With PBEsol on HSE06 geometries, we obtain for Ni on Si's site in 4H-SiC (space group P63mc) (4H polytype, charge -2, spin 1, on the hexagonal site of Si, about C3v symmetry, nucleus: Si with 4 C at 1.82 to 1.91 Å, 3.1 Å from the atom with the most spin, mean of 3 alike) a net spin on the atom (in its Voronoi cell) of 0.003 electrons. With HSE06, we obtain for the vacancy–vacancy complex (VGa–VP) in gallium phosphide (charge -3, spin 1/2, about Cs symmetry, nucleus: Ga with 4 P at 2.35 to 2.37 Å, 3.98 Å from the atom with the most spin) a net spin on the atom (in its Voronoi cell) of 0.024 electrons, a net s spin on the atom (in its PAW sphere) of 0.008 electrons, a net p spin on the atom (in its PAW sphere) of 0.011 electrons and a net d spin on the atom (in its PAW sphere) of 0.004 electrons. Calculations on Ti on Si's site next to interstitial H in β-Si3N4 (space group P63/m) (charge 0, spin 1/2, about Cs symmetry, nucleus: Si with 4 N at 1.73 to 1.74 Å, 4.64 Å from the atom with the most spin) with PBEsol on HSE06 geometries yield a net spin on the atom (in its Voronoi cell) of 0.003 electrons. Calculations on interstitial Fe next to interstitial H in diamond cubic Si (space group Fd-3m) (charge 0, spin 3/2, about Cs symmetry, nucleus: Si with 4 Si at 2.34 to 2.42 Å and 1 Fe at 2.49 Å, 2.49 Å from the atom with the most spin) with r2SCAN on HSE06 geometries yield a net spin on the atom (in its Voronoi cell) of 0.038 electrons. With r2SCAN on HSE06 geometries, we obtain for Hf-site Cu (CuHf) in monoclinic hafnium oxide (space group P2$_1$/c, No. 14) (charge -2, spin 1/2, about C1 symmetry, nucleus: Hf with 7 O at 1.99 to 2.27 Å, 3.73 Å from the atom with the most spin) a net spin on the atom (in its Voronoi cell) of 0.005 electrons. Calculations on the vacancy–vacancy complex (VO–VO) in hafnium silicate (space group I4$_1$/amd, No. 141) (charge +1, spin 1/2, about C2v symmetry, nucleus: Si with 4 O at 1.62 to 1.65 Å, 5.43 Å from the atom with the most spin, mean of 2 alike) with PBEsol on HSE06 geometries yield a net spin on the atom (in its Voronoi cell) of 0.003 electrons. Calculations on Al-site Si (SiAl) in sapphire (alumina) (charge 0, spin 1/2, about C3 symmetry, nucleus: Si with 3 O at 1.73 Å, part of the defect and with the most spin) with r2SCAN on HSE06 geometries (remark: this charge is never the stable one) yield a net spin on the atom (in its Voronoi cell) of 0.518 electrons. With r2SCAN on HSE06 geometries, we obtain for C on Si's site next to a vacancy of Si in zinc-blende SiGe (space group F-43m) (an ordered alloy, charge -1, spin 1/2, about Cs symmetry, nucleus: C with 4 Ge at 2.07 to 2.09 Å, part of the defect, 4.51 Å from the atom with the most spin) (remark: the ground state is unsure; may be spin-contaminated) a net spin on the atom (in its Voronoi cell) of -0.023 electrons. Calculations on N-site Ge (GeN) in aluminum nitride (charge +1, spin 1, about Cs symmetry, nucleus: Al with 4 N at 1.86 to 1.93 Å, 4.71 Å from the atom with the most spin, mean of 2 alike) with PBEsol on HSE06 geometries yield a net spin on the atom (in its Voronoi cell) of 0.010 electrons. Calculations on Zr-site Cu (CuZr) in baddeleyite (zirconia) (charge -2, spin 1/2, about C1 symmetry, nucleus: Zr with 7 O at 1.99 to 2.29 Å, 3.75 Å from the atom with the most spin) with PBEsol on HSE06 geometries yield a net spin on the atom (in its Voronoi cell) of 0.009 electrons. Calculations on the N interstitial (N$_{\mathrm{i}}$) in α-quartz silica (space group P3$_2$21, No. 154) (charge -2, spin 1/2, about C1 symmetry, nucleus: Si with 4 O at 1.68 to 1.74 Å and 1 N at 1.76 Å, 1.76 Å from the atom with the most spin) with r2SCAN on HSE06 geometries (remark: this charge is never the stable one) yield a net spin on the atom (in its Voronoi cell) of -0.004 electrons. Calculations on Hf-site Mg (MgHf) in HZO (space group Pc, No. 7) (polar orthorhombic phase, Hf and Zr in alternate (001) planes, charge -1, spin 1/2, about C1 symmetry, nucleus: Hf with 7 O at 2.03 to 2.26 Å, 2.26 Å from the atom with the most spin) with r2SCAN on HSE06 geometries yield a net spin on the atom (in its Voronoi cell) of -0.012 electrons. Calculations on Mg on Sn's site in rutile SnO2 (space group P42/mnm) (charge -1, spin 1/2, about Cs symmetry, nucleus: Sn with 6 O at 2.06 to 2.07 Å, 4.82 Å from the atom with the most spin, mean of 2 alike) with r2SCAN on HSE06 geometries yield a net spin on the atom (in its Voronoi cell) of 0.000 electrons. With DD-PBE0 on HSE06 geometries, we obtain for N-site C (CN) in sinoite (disilicon dinitride oxide) (charge 0, spin 1/2, about C1 symmetry, nucleus: Si with 1 O at 1.62 Å and 3 N at 1.72 to 1.73 Å, 4.44 Å from the atom with the most spin) a net spin on the atom (in its Voronoi cell) of 0.003 electrons. Calculations on O-site C (CO) in magnesium oxide (charge +2, spin 1, about C2v symmetry, nucleus: O with 6 Mg at 2.09 to 2.16 Å, 2.78 Å from the atom with the most spin, mean of 4 alike) with r2SCAN on HSE06 geometries (remark: this charge is never the stable one) yield a net spin on the atom (in its Voronoi cell) of 0.028 electrons.